Computed values

compound, space group, system, functional, result
AlP, P42/mnm, +1.5% biaxial strain in the (100) plane, GFN1-xTB (tight binding), cell volume per atom 22.9 Å³ per atom
Ag2NiSn intermetallic, #123, fixed Cu2NiSn cell, BLYP, density of states N(E) averaged over approximately E_F ± 0.2 eV 0.435 states/eV per atom; avg. Fermi velocity v_F 7.363 10⁵ m/s; highest spin magnetic moment among all atomic sites 0.000 Bohr magnetons